DFT results

Task: estimate the DFT-PBEsol result for Fr2TlInBr6 in Fm-3m, No. 225.
Answer: bulk modulus 19 GPa

Q: What does DFT-HSE06 give for Pt6AuMn in Fm-3m, No. 225 (remark: not the ground state)?
A: The bulk modulus is 222 GPa.

Task: estimate the DFT-HSE06 result for Pb5Sn3 in R3m, No. 160.
Answer: bulk modulus 33 GPa

Task: estimate the PET-OMAD-S (machine-learned potential) result for stannite Cu2HgGeTe4.
Answer: bulk modulus 51 GPa

Q: What does DFT-HSE06 give for ZnY2ScC in P4/mmm?
A: The bulk modulus is 83 GPa.

Q: What does MACE-MPA-0 (machine-learned potential) give for Lu4O in Pm-3m, No. 221?
A: The bulk modulus is 61 GPa.

Q: What does HSEsol give for ZrRuFeSn in F-43m, No. 216?
A: The bulk modulus is 213 GPa.

Q: What does DFT-PBEsol give for TaMoRhPt in Pmmm, No. 47?
A: The bulk modulus is 285 GPa.

Q: What does rev-vdW-DF2 give for Pd2PtTe3Se3 in R3, No. 146?
A: The bulk modulus is 62 GPa.

Task: estimate the MACE-MPA-0 (machine-learned potential) result for AlIn3Se4 in Pm-3m.
Answer: bulk modulus 33 GPa

Q: What does PBEsol+D3 give for LiInS2 in R-3m?
A: The bulk modulus is 58 GPa.

Task: estimate the PET-OMAD-S (machine-learned potential) result for ScLi2Sb in P4/mmm, No. 123.
Answer: bulk modulus 43 GPa

Q: What does MACE-MPA-0 (machine-learned potential) give for Ta2Nb4C3N3 in P3m1, No. 156?
A: The bulk modulus is 320 GPa.

Q: What does DFT-PBEsol give for MnCoPtAu in Pmmm (remark: not the ground state)?
A: The bulk modulus is 192 GPa.

Q: What does DFT-r2SCAN give for ScAlN2 in P-3m1, No. 164?
A: The bulk modulus is 237 GPa.

Q: What does rVV10 give for Sb4SeTe5 in C2/m, No. 12?
A: The bulk modulus is 35 GPa.

Q: What does MACE-MPA-0 (machine-learned potential) give for Sc4BSe3 in Cmmm, No. 65?
A: The bulk modulus is 88 GPa.

Task: estimate the DFT-PBEsol result for OsGaTl in I4mm, No. 107.
Answer: bulk modulus 110 GPa

Task: estimate the SevenNet-l3i5 (machine-learned potential) result for V2Ir3Ga in P4/mmm.
Answer: bulk modulus 214 GPa

Q: What does PET-OMat-S (machine-learned potential) give for Cu2ZnSiSe2Te2 in C2, No. 5?
A: The bulk modulus is 55 GPa.

Task: estimate the MACE-MPA-0 (machine-learned potential) result for InB3P4 in P-4m2, No. 115.
Answer: bulk modulus 108 GPa

Task: estimate the DFT-PBEsol result for magnesium fluorozirconate (MgZrF6) in Fm-3m, No. 225.
Answer: bulk modulus 77 GPa

Q: What does HSE12 give for potassium hexafluoroosmate(V) (KOsF6) in R-3m, No. 166?
A: The bulk modulus is 15 GPa.

Q: What does DFT-PBEsol give for Ba2PbSrO4 in P4/mmm, No. 123?
A: The bulk modulus is 86 GPa.